DFT results

When Sr5CaSe6 (C2/m, no. 12) is calculated with r²SCAN+rVV10, the C11 is 87.6 GPa, the C12 is 23.7 GPa, the C13 is 31.9 GPa, the C22 is 87.5 GPa, the C23 is 31.9 GPa and the C33 is 79.3 GPa.
We ran DFT (r2SCAN) on Nb2AuIn (I4/mmm, no. 139) and found that its C11 is 199 GPa, its C12 is 182 GPa, its C13 is 120 GPa, its C33 is 245 GPa, its C44 is 98.1 GPa and its C66 is 74.6 GPa.